hybrid DFT (HSE06) gives Ni$_2$NdP$_2$ [I4/mmm] a magnetic moment of 0.60 Bohr magnetons per atom.

DFT (PBEsol) predicts that the (010) face of GaNiAg$_2$F$_8$ [Cmmm] (11.1 Å thick film) has a magnetic moment of 0.11 Bohr magnetons per atom.

r2SCAN+D3(BJ) gives VOCl [Pmmn] a magnetic moment of 0.67 Bohr magnetons per atom.

BLYP gives CaMnFeSi2 [I-4m2] a magnetic moment of 0.67 Bohr magnetons per atom.

DFT (r2SCAN) gives VInCsCl$_6$ [P312] (remark: not the ground state) a magnetic moment of 0.33 Bohr magnetons per atom.

DFT (PBEsol) predicts that a (0001) slab of Co$_3$Fe$_2$ (~10 Å slab cut parallel to the {111} planes of the cubic parent structure) (remark: not the ground state) has a magnetic moment of 1.91 Bohr magnetons per atom.

TM gives Ni$_5$Fe$_2$Cr [I4/mmm] a magnetic moment of 1.13 Bohr magnetons per atom.

hybrid DFT (HSE06) gives the (010) face of SnCr$_2$Ag$_2$S$_6$ [C2/m] (10.7 Å thick film) a magnetic moment of 0.55 Bohr magnetons per atom.